Computed values

compound & symmetry & system & functional & surface energy γ [J m-2] \\
\hline
ZnIn3N4 & P-43m & (331) surface & r²SCAN & 1.30 \\
antifluorite K2O & Fm-3m & (111) surface & r²SCAN & 0.24 \\